DFT results

According to PBE, C2 O8 Pb1 Si1 (No. 156) has a calculated VBM–CBM gap of 0.0 eV.